Computed values

When YLu3Zr2P6 (Amm2) is calculated with r2SCAN, the V/N is 20.3 Å³ per atom.
When CoMnTe (F-43m) (uniaxial strain ε = +3% along [111]) is calculated with rMS-RPBEl, the V/N is 16.7 Å³ per atom.